Pt6Ni5Al in C2/m by DFT-r2SCAN => density of states N(E) averaged over approximately E_F ± 0.4 eV 0.875 states/eV per atom, degree of spin polarisation around E_F -57.49 %, largest local magnetic moment (spin contribution) 0.976 Bohr magnetons
Cu2CdGeSe2Te2 in Fmm2, Br substituting for Te, 1 in 8 by DFT-HSE06 (remark: doubtful: a missing or small moment may come from starting with too little spin, or none) => density of states N(E) averaged over approximately E_F ± 0.4 eV 0.094 states/eV per atom
Sc9ZrIn2 in P4/mmm, no. 123, yttrium-on-scandium substitution (YSc) (site 1 of 4), 1 in 18 by MS-PBEl => density of states N(E) averaged over approximately E_F ± 0.4 eV 1.305 states/eV per atom
TiFeAs in P-62m, no. 189 by DFT-HSE06 => density of states N(E) averaged over approximately E_F ± 0.4 eV 0.386 states/eV per atom
Nb2CoPt in P4/mmm, no. 123 by TM => density of states N(E) averaged over approximately E_F ± 0.4 eV 0.804 states/eV per atom
In4Sn in C2/m, Mg substituting for Sn, 1 in 6 by DFT-PBEsol => density of states N(E) averaged over approximately E_F ± 0.4 eV 0.457 states/eV per atom
Ba2Ti2O5 in P4/mmm, no. 123, neutral titanium-site vacancy (VTi), 36-atom cell by DFT-r2SCAN => density of states N(E) averaged over approximately E_F ± 0.4 eV 0.319 states/eV per atom
La5In3O in Fmmm, no. 69, germanium-on-indium substitution (GeIn) (9-fold site), 1 in 12 by r2SCAN+rVV10 (remark: doubtful: the average over energy may be far from the value at the Fermi level itself, and can even change the other way) => density of states N(E) averaged over approximately E_F ± 0.4 eV 0.840 states/eV per atom